Computed values

1. fluorinated α-Al2O3(0001), with 15.3 F per nm², ligand transfer F* + CH3COCl → Cl* + CH3COF, which hands Cl to a top Al atom (originally bonded to 3 O and 3 F), 1.37 nm² cell: RPBE//r2SCAN+rVV10 (remark: not checked against measurements) E_ads of the reactant prior to reaction (more negative = stronger binding) 0.14 eV, reaction energy from the separated reactants to the separated products, in the surface's lowest form found 1.18 eV
2. Co solute at the fcc Rh Σ3 (111)[1-10] STGB (coherent twin), 1.33 solutes per nm² of boundary: RPBE (remark: the same calculation in r2SCAN missed its lab check) min. E_seg, E(most stable segregation site) − E(most stable site in bulk Rh) -0.07 eV
3. amorphous oxide of In and Ga in the atomic ratio 2:1, In atom (neighbours O at 2.20, 2.22, 2.29, 2.31 and 2.38 Å; H at 1.90 Å; nearest metal Ga at 3.31 Å; 1.9 Å from the defect) at an O vacancy holding one H (charge +1; as H on metal; the missing O was bonded to 4 In; nearest metals In at 2.2 Å, In at 2.2 Å, In at 2.4 Å, In at 2.6 Å and In at 3.6 Å): LAK on r2SCAN geometries (remark: such values missed their lab check, which had only other elements; a learned potential made the glass) indium-115 quadrupolar coupling C_Q -73 MHz, quadrupolar asymmetry parameter ηQ 0.81
4. diamond-cubic Ge [Fd-3m, cubic], substitutional Fe (Fe(Ge)), at the measured lattice, charge -2, spin 2, about D2d symmetry, nucleus: Ge with 4 Ge at 2.43 to 2.46 Å, 4.01 Å from the atom with the most spin, mean of 4 alike: r2SCAN on HSE06 geometries (remark: the isotropic part lacks core polarization) a_iso(⁷³Ge) -1.24 MHz, ⁷³Ge axial hyperfine parameter b (defined by A∥ = a + 2b) -0.11 MHz
5. amorphous Ti36Si54C10, melt-quenched, atoms at rest: r2SCAN + Kubo-Greenwood on PBEsol geometries (remark: this method missed its lab check on glasses; glasses richer in Si come out far too low; some light atoms bonded to each other; a learned potential made the glass) residual dc resistivity 187 μΩ·cm
6. SiC [F-43m, cubic], Si-site Ga at the Si core of the 90° Lomer dislocation, Burgers vector 1/2⟨110⟩, line along ⟨110⟩, glide plane (001), core structure: 5/7 ring, one defect per 12.3 Å of line: HSE06 on r2SCAN geometries (remark: the same calculation in r2SCAN missed its lab check in Si; the crystal between the cell's cores is strongly sheared) Eb to the dislocation (q = -1, Eb > 0 attractive) 0.79 eV, Eb to the dislocation (q = 0, Eb > 0 attractive) 1.01 eV
7. C [Fd-3m], interstitial Ar, neutral: PBEsol (partly with r2SCAN force constants) + T-matrix (remark: not checked against measurements; from a small supercell, whose images affect the defect strongly) lowest resonance frequency in phonon scattering from the phase shifts, including broad resonances 7.4 THz
8. gaseous Si(NEt2)(OMe)2, name: (diethylamido)dimethoxosilicon: G0W0@ωB97X-D3(BJ)//ωB97X-D3(BJ) (remark: not checked against measurements) EB of occupied level 19 (numbered from the HOMO, degenerate levels grouped) 16.4 eV, EB of occupied level 20 (numbered from the HOMO, degenerate levels grouped) 16.6 eV, EB of occupied level 21 (numbered from the HOMO, degenerate levels grouped) 17.6 eV, EB of occupied level 22 (numbered from the HOMO, degenerate levels grouped) 19.4 eV, EB of occupied level 23 (numbered from the HOMO, degenerate levels grouped) 20.8 eV, EB of occupied level 24 (numbered from the HOMO, degenerate levels grouped) 22.4 eV
9. amorphous In-Ga-Zn oxide (In:Ga:Zn = 5:1:6), metal atom (of those within 4 Å) whose 1s level changes most at interstitial H (charge +1): r2SCAN ΔSCF (remark: not checked against measurements; a learned potential made the glass; without the cell's charged background, about 0.2 eV higher per unit of positive charge; some sites aren't minima in HSE06; some sites include a lasting rearrangement of the glass) Zn 2p core-level shift (CLS) averaged over 17 Zn sites and referenced to the mean Zn binding energy in the defect-free film 0.13 eV, Zn 2p BE shift vs. the defect-free film's Zn mean (lowest of 17 Zn sites) -0.54 eV, highest zinc 2p binding-energy shift among the 17 sites occupied by zinc, with that element's mean in the defect-free film taken as zero 0.60 eV
10. non-polar orthorhombic (Pbcn) HfO2 with S on 1.56% of the anion sites, σ = 0, Hf32O63S supercell: r²SCAN (remark: not checked against measurements) energy relative to the polar orthorhombic Pca2_1 phase 3.2 meV per formula unit
11. amorphous oxide of In and Zn in the atomic ratio 5:1, O atom (bonded to 4 In at 2.10 to 2.39 Å), sample 3, generated by quenching, no defect introduced: r2SCAN with semicore states (remark: such values missed their lab check; a learned potential made the glass; the sign means little, as η is near 1) ¹⁷O quadrupolar coupling constant C_Q -1.40 MHz
12. OH-terminated a-SiO2, 4.1 OH/nm², etch step (*O)SiF3 + HF(g) → *OH + SiF4(g) (HF breaking the last Si-O back bond; once the site has reacted with 2 HF), initial bond lengths at one Si site: Si–F 1.56, 1.57, 1.57 Å, Si–O 1.60 Å, cell area 1.45 nm²: HSE06-D3(BJ)//r2SCAN+rVV10 (remark: not checked against measurements; one patch of a glass that a learned potential made; one site of one small amorphous model; the surface is metastable, as it has a lower form) E_ads of the reactant prior to reaction (more negative = stronger binding) -0.58 eV
13. dissociation of adsorbed cyclo[CCHCHCH(O)CHCH] into cyclo[CCCHCH(O)CHCH]* and H* on Ir(100): rev-vdW-DF2 (remark: this method missed its lab check) activation energy from the adsorbed reactant 0.58 eV
14. amorphous H12Si108 (a-Si:H, 10 at.% H), reaction Si-H + H2S → Si-SH + H2 of one molecule with one Si-H bond, low-product site with a 1.5 Å Si–H bond, target Si bound to 1 H and 3 Si, leaving H bound to 1 Si: r2SCAN+rVV10 (remark: this method missed its lab check on reaction energies; a learned potential made the glass; some cells of the glass have a lower form) change in Gibbs free energy for reaction plus byproduct release to the gas at 1 bar per gaseous species and 25 °C -0.59 eV, change in Gibbs free energy for reaction plus byproduct release to the gas at 1 bar per gaseous species and 400 °C -0.48 eV, change in Gibbs free energy for reaction plus byproduct release to the gas at 1 bar per gaseous species and 900 °C -0.36 eV
15. Ti2AlC [P63/mmc, hexagonal], Sb substituting for Al (Sb(Al)): PBEsol on r2SCAN geometries (remark: not checked against measurements) dissolution energy of Sb with elemental bulk Sb and Al as reference states -0.97 eV
16. the reaction Al(dmap)Cl* → Al(dmap)* + Cl* on Al-terminated Ni2Al3(10-11), dmap: 1-dimethylamino-2-propoxide: harmonic transition-state theory on r2SCAN+rVV10//rev-vdW-DF2 (remark: the same calculation in rev-vdW-DF2 missed its lab check on barriers; an earlier saddle may be higher) base-10 logarithm of the forward reaction rate constant in s⁻¹ at 200 °C 8.3, base-10 logarithm of the forward reaction rate constant in s⁻¹ at 300 °C 9.0, base-10 logarithm of the forward reaction rate constant in s⁻¹ at 400 °C 9.5, log10 of the backward rate constant in site⁻¹ s⁻¹ at 300 °C and unit coverages 9.1